compound & space group & case & method & remark & result \\
\hline
Al2Cr5CN2 & R-3m & in the Ti5Al2CN2 lattice & PBEsol+DMFT & - & largest lasting moment of a d shell in the paramagnet 3.076 μB; largest instantaneous moment of a d shell 3.383 μB \\
Ti4SiC3 MAX phase & - & - & PET-OMAD-S (machine-learned potential) & - & elastic constant C44 164.6 GPa; Poisson's ratio (Hill average) 0.215; longitudinal speed of sound in a polycrystal 8.941 km/s; transverse speed of sound in a polycrystal 5.389 km/s; elastic Debye temperature 790.6 K \\
PbCoMn2 & F-43m & - & PET-OMat-S (machine-learned potential) & - & volume 15.1 Å³ per atom \\
CO2-I & - & - & TM & doubtful: it includes the strain energy of another functional's geometry & energy relative to the P42/mnm structure -10.05 meV/atom \\
SnSc6Te4S & C2/m & - & optB88-vdW & doubtful: it includes the strain energy of another functional's geometry & formation energy -1.24 eV per atom \\
L10 RhTi & - & -3% axial strain in the [001] direction & r²SCAN & - & mean transverse strain 1.346 % \\
Rh4ZrY3 & P4/mmm & +2% isotropic strain within the (001) plane & GGA-PBEsol & doubtful & energy relative to the unstrained cell 9.302 meV/atom \\
AlB2-type NbB2 & P6/mmm & strained +2.25% in shear between [1-100] and [11-20] & GGA-PBEsol & - & density of states within about 0.2 eV of the Fermi level 0.338 states/eV per atom; mean Fermi velocity 8.210 10⁵ m/s; energy relative to the unstrained cell 3.650 meV/atom; shear stress 5.662 GPa \\